Calculated properties

[ωB97X-D3(BJ)] WOF4 + SiF2 → WO(SiF3)F3 (insertion, gas phase): S(TS) − S(separated reactants) at 298 K and 1 bar on the singlet spin surface = -162.9 J/(mol K), ΔZPE‡ (singlet, relative to separated reactants) = 3.4 kJ/mol
[HSE06 on r²SCAN geometries] added Ir atom in a-Al2SiO5, defect charge 0, energetically preferred site of each cell, arithmetic mean over cells (remark: not checked against measurements; a learned potential made the glass): formation energy with μ_Ir set to the energy of an isolated Ir atom = -2.55 eV
[r²SCAN molecular dynamics] dimerized Si(100) (2×1) precovered with one H per dimer atom and loaded with an additional 5.1 HF per nm², recoil ejection of SiF3 from the surface, SiF3 with 1 Si-Si bond to the surface given 5.412 eV of translational energy straight out along the normal, its Si starting 1.48 Å under the highest atom, single run in a 1.18 nm² cell at 0 K: increase in potential energy at t = 14.8 fs = 0.48 eV, increase in potential energy at t = 31.3 fs = 1.26 eV, increase in potential energy at t = 49.3 fs = 2.03 eV, increase in potential energy at t = 71.8 fs = 2.83 eV, increase in potential energy at t = 100.3 fs = 3.77 eV, increase in potential energy at t = 164.8 fs = 4.18 eV
[r²SCAN+rVV10] Al4Sb3As (space group P-43m), gallium replacing aluminum, alloy with an ordered atomic arrangement: Bader charge on Ga for defect charge state q = 0 = 0.49 e
[r2SCAN] amorphous Ga-Zn oxide (Ga:Zn = 5:1), Ga atom (bonded to 4 O; 3.88 Å from the defect) at an O vacancy (charge +2; the missing O was bonded to 3 Ga; nearest metals Ga at 2.2 Å, Ga at 2.4 Å, Ga at 2.5 Å, Ga at 2.5 Å and Ga at 2.8 Å) (remark: not checked against measurements; a learned potential made the glass; includes a lasting rearrangement of the glass; without the cell's charged background, about 0.2 eV higher per unit of positive charge; with the core hole its sign may differ): initial-state Ga 1s binding energy relative to the average for gallium in the defect-free film = -0.30 eV, initial-state Ga 1s core-level binding energy shift relative to the same atom in the defect-free structure = -0.67 eV
[r²SCAN+rVV10//rev-vdW-DF2] elementary step RhF6* → RhF5* + F* on B-covered Rh(111) with 23.8 preadsorbed B atoms per nm², cell cross-section 1.01 nm^2 (remark: the same calculation in rev-vdW-DF2 missed its lab check on clean surfaces' barriers; the layer has a lower arrangement that the search missed; the surface itself rearranges; counts from the reactant's rearranged layer; the slab's lower magnetic state isn't used; it binds differently on the clean surface): coverage-induced shift of the transition-state energy from its clean-surface value, both relative to the gas phase = -3.00 eV
[r2SCAN] amorphous Ga2O3, Ga atom (bonded to 6 O; to 5 O without the defect; 3.98 Å from the defect) at an O vacancy with one H 2.3 Å away (charge -1; as H on metal; the missing O was bonded to 3 Ga; the metals nearest to the vacant site are Ga at 1.0 Å, Ga at 1.7 Å, Ga at 3.0 Å, Ga at 3.5 Å and Ga at 3.6 Å) (remark: such values missed their lab check; a learned potential made the glass; metals trap two of the electrons; includes a lasting rearrangement of the glass): nuclear quadrupole coupling constant C_Q of ⁷¹Ga = 15.8 MHz, EFG asymmetry parameter η = 0.49
[RPBE on rescaled rev-vdW-DF2 geometries] near-surface Cl out-diffusion in C54-TiSi2(111) (Si-terminated), axes a < b < c, 1.5 Cl atoms/nm², from its most stable site 2.15 to 4.3 Å deep to that on the surface (remark: not checked against measurements; the clean surface is partly reconstructed; metastable, as a structure with a displaced host atom lies over 1 eV lower; the saddle leads to a state with a displaced host atom; not the effective barrier, as the route passes a lower minimum that would trap the atom): saddle-point energy relative to the initial site, ZPE not included = 0.07 eV
[HSE06] corundum (aluminium oxide), hydrogen–hafnium defect pair (H_i–Hf_Al), total spin moment of 0 μB in the +2 charge state and 1 μB in the +1 charge state, with a metastable structure in the +2 charge state (remark: one charge is never the lowest (negative U); the pair isn't bound at some charges): (+1/+2) defect level above the top of the valence band = 5.05 eV, (+1/+2) defect level below the bottom of the conduction band = 3.07 eV
[rev-vdW-DF2] bare NiAl(110), ordered monolayer of the phosphonic acid C6H2F5O3P (R-PO(OH)2 → RPO3H* + ½ H2, R = pentafluorophenyl), 2.89 molecules per nm², 1 per cell (remark: not checked against measurements): ΔE_rxn per molecule (vs uncoated surface + gas, negative if favourable) = -2.51 eV, energy change per unit area on reaction of the gas with the uncoated surface (negative if energy is released) = -7.3 eV/nm², work function Φ of the uncoated substrate = 4.91 eV
[r²SCAN+rVV10] α-AlF3(01-12) at its sixfold site, ligand transfer F* + HI → I* + HF, which hands I to a top Al atom (originally bonded to 6 F), 1.92 nm² cell (remark: not checked against measurements): adsorption energy of the unreacted molecule (negative = exothermic) = -0.84 eV, E_rxn, isolated reactants to isolated products = 0.51 eV, final-state energy before desorption, relative to the separated reactants = -1.11 eV, E_des of the gaseous product = 1.62 eV
[transition-state theory on RPBE with r²SCAN+rVV10's prefactor] single adsorbed aluminum atom on (110)-oriented tungsten strained 1.5% in biaxial tension (remark: not checked against measurements): hop frequency per pathway in the easiest direction at 25 °C = 4200 s⁻¹, hop frequency per pathway in the easiest direction at 100 °C = 280000 s⁻¹, hop frequency per pathway in the easiest direction at 250 °C = 3.3e+07 s⁻¹, hop frequency per pathway in the easiest direction at 400 °C = 4.6e+08 s⁻¹
[RPBE ΔSCF on r²SCAN+rVV10 geometries] adsorbate-free Co(0001), C atom (bonded to 3 H and C) of intact adsorbed BuSH, surface coverage 1.19 nm⁻² (remark: its lab check passed, but had no case like this; at best metastable, as a reacted form is lower; the hole is probably overscreened in this small cell): C 1s core-level binding energy relative to EF (calibrated against one experimental peak) = 284.97 eV
[ωB97M-V/C-PCM//B3LYP-D4] HF2⁻ cleavage of Si-O in Si(CF3)(OH)2-OSiH3(aq), a cluster model of a low-κ film or a silane monolayer, plus 3 explicit H2O, etchant conc. 1 M, proceeding associatively (remark: this method missed its lab check; the change with temperature is unreliable): log10 of the pseudo-first-order Eyring rate constant per bond in s⁻¹ at 80 °C and 1 mol/L etchant = 8.2
[r²SCAN+rVV10] NH2-terminated α-cristobalite SiO2(101) at 4.9 NH2 nm⁻², etch step (*O)2Si(OH)2 + H2O(g) + H2O(g) → (*O)Si(OH)3 + *OH + H2O(g) (H2O breaking the Si-O back bond, with a second H2O as the proton's relay; once the site has reacted with 1 H2O), supercell cross-section 1.63 nm² (remark: not checked against measurements; a better way to the gas may need less; the surface is metastable, as it has a lower form): desorption energy of the gas-phase product = 0.77 eV
[transition-state theory on r²SCAN+rVV10] hydroxylated monoclinic HfO2(001), with 7.6 bridging OH per nm², reaction O-H* + BCl3 → O-BCl2* + HCl (first ligand exchange), 1.06 nm² cell (remark: this method missed its lab check on barriers; a higher saddle may lie on the way; a lower path may exist): log10 of the rate constant (s⁻¹) for reaction from the adsorbed state at 100 °C = -0.6, log10 of the rate constant (s⁻¹) for reaction from the adsorbed state at 200 °C = 2.4, log10 of the rate constant (s⁻¹) for reaction from the adsorbed state at 300 °C = 4.4, log10 of the rate constant (s⁻¹) for reaction from the adsorbed state at 400 °C = 5.8